Simulation summary

Task: estimate the r2SCAN meta-GGA result for Ga$_2$YbGe$_3$ (space group Cmc2$_1$, No. 36).
Answer: Yb 5d orbital occupancy per atom 1.7, normalized first moment of the occupied Yb 5d projected density of states about E$_F$ -4.92 eV, Yb 4f orbital occupancy per atom 13.8, normalized first moment of the occupied Yb 4f projected density of states about E$_F$ -0.33 eV, Ga 4s orbital occupancy per atom 1.0 and normalized first moment of the occupied Ga 4s projected density of states about E$_F$ -7.33 eV

Q: What does r2SCAN+U give for MnMg$_2$BiO$_6$ (space group Cmcm, No. 63)?
A: The O 2p orbital occupancy per atom is 5.1 and the centroid of the occupied O 2p PDOS (E$_{VBM}$ = 0) is -3.12 eV.

Task: estimate the r2SCAN meta-GGA result for VBaSeS$_2$ (space group Amm2, No. 38).
Answer: S 3p orbital occupancy per atom 4.8 and normalized first moment of the occupied S 3p projected density of states about E$_F$ -2.86 eV

Q: What does r2SCAN+rVV10 give for C16H18BrNO2 (space group P21)?
A: The N 2p orbital occupancy per atom is 4.0, the centroid of the occupied N 2p PDOS (E$_{VBM}$ = 0) is -7.06 eV, the Br 4p orbital occupancy per atom is 5.0 and the centroid of the occupied Br 4p PDOS (E$_{VBM}$ = 0) is -2.10 eV.

Task: estimate the r2SCAN meta-GGA result for Y4AgInO (space group Cmcm).
Answer: Y 4d orbital occupancy per atom 1.9, normalized first moment of the occupied Y 4d projected density of states about E$_F$ -1.90 eV, Ag 4d orbital occupancy per atom 9.7, normalized first moment of the occupied Ag 4d projected density of states about E$_F$ -5.19 eV, In 5s orbital occupancy per atom 1.2 and normalized first moment of the occupied In 5s projected density of states about E$_F$ -5.82 eV

Task: estimate the r2SCAN+rVV10 result for C$_{12}$H$_8$Cl$_5$NO (space group P$\bar{1}$, No. 2).
Answer: N 2p orbital occupancy per atom 3.6, centroid of the occupied N 2p PDOS (E$_{VBM}$ = 0) -4.53 eV, Cl 3p orbital occupancy per atom 5.0 and centroid of the occupied Cl 3p PDOS (E$_{VBM}$ = 0) -3.62 eV

Q: What does r2SCAN+rVV10 give for C$_{10}$H$_{17}$Cl$_3$CuN$_4$O (space group P$\bar{1}$, No. 2)?
A: The C 2p orbital occupancy per atom is 2.8, the centroid of the occupied C 2p PDOS (E$_{VBM}$ = 0) is -5.02 eV, the O 2p orbital occupancy per atom is 5.0, the centroid of the occupied O 2p PDOS (E$_{VBM}$ = 0) is -4.50 eV, the Cl 3p orbital occupancy per atom is 5.6 and the centroid of the occupied Cl 3p PDOS (E$_{VBM}$ = 0) is -1.86 eV.

Q: What does r2SCAN meta-GGA give for Sn$_6$Mn$_4$Ca (space group I$\bar{4}$2m, No. 121)?
A: The Mn 3d orbital occupancy per atom is 5.8, the normalized first moment of the occupied Mn 3d projected density of states about E$_F$ is -2.79 eV, the Sn 5s orbital occupancy per atom is 1.6, the normalized first moment of the occupied Sn 5s projected density of states about E$_F$ is -7.51 eV, the Sn 5p orbital occupancy per atom is 2.9 and the normalized first moment of the occupied Sn 5p projected density of states about E$_F$ is -3.13 eV.

Task: estimate the r2SCAN meta-GGA result for Ir$_4$BaGe$_6$ (space group I$\bar{4}$2m, No. 121).
Answer: Ba 5p orbital occupancy per atom 5.9, normalized first moment of the occupied Ba 5p projected density of states about E$_F$ -13.02 eV, Ir 5d orbital occupancy per atom 8.1, normalized first moment of the occupied Ir 5d projected density of states about E$_F$ -3.55 eV, Ge 4s orbital occupancy per atom 1.5 and normalized first moment of the occupied Ge 4s projected density of states about E$_F$ -9.15 eV

Task: estimate the r2SCAN meta-GGA result for PdRh$_4$La$_6$ (space group I$\bar{4}$2m, No. 121).
Answer: La 5d orbital occupancy per atom 2.1, normalized first moment of the occupied La 5d projected density of states about E$_F$ -2.11 eV, La 4f orbital occupancy per atom 0.2, normalized first moment of the occupied La 4f projected density of states about E$_F$ -2.00 eV, Rh 4d orbital occupancy per atom 8.4 and normalized first moment of the occupied Rh 4d projected density of states about E$_F$ -2.34 eV

Task: estimate the r2SCAN+rVV10 result for SnSbTe$_4$ (space group C2/m, No. 12).
Answer: Te 5s orbital occupancy per atom 1.9, normalized first moment of the occupied Te 5s projected density of states about E$_F$ -11.14 eV, Te 5p orbital occupancy per atom 4.2 and normalized first moment of the occupied Te 5p projected density of states about E$_F$ -2.70 eV

Q: What does r2SCAN+rVV10 give for C$_{10}$H$_{11}$NO$_8$Zn (space group P2$_1$, No. 4)?
A: The C 2p orbital occupancy per atom is 2.5, the centroid of the occupied C 2p PDOS (E$_{VBM}$ = 0) is -5.34 eV, the O 2p orbital occupancy per atom is 4.8 and the centroid of the occupied O 2p PDOS (E$_{VBM}$ = 0) is -4.10 eV.

Q: What does r2SCAN+rVV10 give for C$_{11}$H$_6$Fe$_3$N$_2$O$_8$S$_2$ (space group P$\bar{1}$, No. 2)?
A: The N 2p orbital occupancy per atom is 3.8, the centroid of the occupied N 2p PDOS (E$_{VBM}$ = 0) is -5.70 eV, the H 1s orbital occupancy per atom is 0.6, the centroid of the occupied H 1s PDOS (E$_{VBM}$ = 0) is -6.48 eV, the S 3p orbital occupancy per atom is 4.5 and the centroid of the occupied S 3p PDOS (E$_{VBM}$ = 0) is -2.47 eV.

Q: What does r2SCAN+rVV10 give for Bi$_3$Ba$_7$O$_2$ (space group I4/mmm, No. 139)?
A: The Ba 5p orbital occupancy per atom is 5.9, the normalized first moment of the occupied Ba 5p projected density of states about E$_F$ is -14.83 eV, the Bi 6s orbital occupancy per atom is 1.8, the normalized first moment of the occupied Bi 6s projected density of states about E$_F$ is -10.89 eV, the Bi 6p orbital occupancy per atom is 4.8 and the normalized first moment of the occupied Bi 6p projected density of states about E$_F$ is -2.43 eV.

Task: estimate the r2SCAN meta-GGA result for Sr2ScGaO5 (space group Cmc21).
Answer: Sc 3d orbital occupancy per atom 1.3, centroid of the occupied Sc 3d PDOS (E$_{VBM}$ = 0) -1.75 eV, Ga 4s orbital occupancy per atom 0.5, centroid of the occupied Ga 4s PDOS (E$_{VBM}$ = 0) -5.28 eV, Ga 4p orbital occupancy per atom 0.8 and centroid of the occupied Ga 4p PDOS (E$_{VBM}$ = 0) -3.10 eV

Task: estimate the r2SCAN meta-GGA result for RuRb$_5$O$_4$F$_2$ (space group Amm2, No. 38).
Answer: Rb 4p orbital occupancy per atom 6.0, centroid of the occupied Rb 4p PDOS (E$_{VBM}$ = 0) -12.18 eV, Ru 4d orbital occupancy per atom 5.7, centroid of the occupied Ru 4d PDOS (E$_{VBM}$ = 0) -5.12 eV, O 2p orbital occupancy per atom 4.9 and centroid of the occupied O 2p PDOS (E$_{VBM}$ = 0) -4.39 eV

Task: estimate the r2SCAN meta-GGA result for Cs$_2$KRhC$_6$N$_6$ (space group P2$_1$/c, No. 14).
Answer: Cs 5p orbital occupancy per atom 6.0, centroid of the occupied Cs 5p PDOS (E$_{VBM}$ = 0) -5.84 eV, K 3p orbital occupancy per atom 6.0, centroid of the occupied K 3p PDOS (E$_{VBM}$ = 0) -10.34 eV, Rh 4d orbital occupancy per atom 7.7 and centroid of the occupied Rh 4d PDOS (E$_{VBM}$ = 0) -2.27 eV

Task: estimate the r2SCAN meta-GGA result for CuTiHf$_2$ (space group P4/mmm, No. 123).
Answer: Hf 5d orbital occupancy per atom 3.2, normalized first moment of the occupied Hf 5d projected density of states about E$_F$ -1.79 eV, Ti 3d orbital occupancy per atom 2.8, normalized first moment of the occupied Ti 3d projected density of states about E$_F$ -1.19 eV, Cu 3d orbital occupancy per atom 9.6 and normalized first moment of the occupied Cu 3d projected density of states about E$_F$ -3.58 eV

Task: estimate the r2SCAN+rVV10 result for CaPbInCl5 (space group C2/c).
Answer: Pb 6s orbital occupancy per atom 2.0, centroid of the occupied Pb 6s PDOS (E$_{VBM}$ = 0) -6.62 eV, Pb 6p orbital occupancy per atom 1.3, In 5s orbital occupancy per atom 2.0, centroid of the occupied In 5s PDOS (E$_{VBM}$ = 0) -1.88 eV and In 5p orbital occupancy per atom 0.7

Task: estimate the r2SCAN meta-GGA result for Nd(SeO3)Cl (space group Pnma).
Answer: Nd 5d orbital occupancy per atom 1.2, centroid of the occupied Nd 5d PDOS (E$_{VBM}$ = 0) -2.90 eV, Se 4p orbital occupancy per atom 2.1, centroid of the occupied Se 4p PDOS (E$_{VBM}$ = 0) -4.72 eV, Cl 3p orbital occupancy per atom 5.5 and centroid of the occupied Cl 3p PDOS (E$_{VBM}$ = 0) -1.50 eV

Task: estimate the r2SCAN meta-GGA result for PdLa$_2$Si$_3$ (space group P6/mmm, No. 191).
Answer: Si 3p orbital occupancy per atom 2.9 and normalized first moment of the occupied Si 3p projected density of states about E$_F$ -3.06 eV

Q: What does r2SCAN meta-GGA give for Rh$_5$NbSc$_4$ (space group P4/mmm, No. 123)?
A: The Sc 3d orbital occupancy per atom is 1.8, the normalized first moment of the occupied Sc 3d projected density of states about E$_F$ is -2.76 eV, the Nb 4d orbital occupancy per atom is 4.1, the normalized first moment of the occupied Nb 4d projected density of states about E$_F$ is -2.90 eV, the Rh 4d orbital occupancy per atom is 8.4 and the normalized first moment of the occupied Rh 4d projected density of states about E$_F$ is -3.04 eV.

Q: What does r2SCAN meta-GGA give for BaS$_4$O$_{13}$ (space group C2/c, No. 15)?
A: The Ba 5p orbital occupancy per atom is 6.0, the centroid of the occupied Ba 5p PDOS (E$_{VBM}$ = 0) is -9.82 eV, the S 3p orbital occupancy per atom is 1.3, the centroid of the occupied S 3p PDOS (E$_{VBM}$ = 0) is -6.11 eV, the O 2p orbital occupancy per atom is 4.7 and the centroid of the occupied O 2p PDOS (E$_{VBM}$ = 0) is -2.96 eV.

Task: estimate the r2SCAN meta-GGA result for CuY$_2$RbS$_4$ (space group Cmcm, No. 63).
Answer: Rb 4p orbital occupancy per atom 6.0, centroid of the occupied Rb 4p PDOS (E$_{VBM}$ = 0) -10.64 eV, Y 4d orbital occupancy per atom 1.8, Cu 3d orbital occupancy per atom 9.7, centroid of the occupied Cu 3d PDOS (E$_{VBM}$ = 0) -1.79 eV and S 3p orbital occupancy per atom 4.9